DFT results

Q: What does r2SCAN+U+rVV10 give for hexagonal VO [P63/mmc, no. 194]?
A: The magnetization M is 0.0 μB per atom.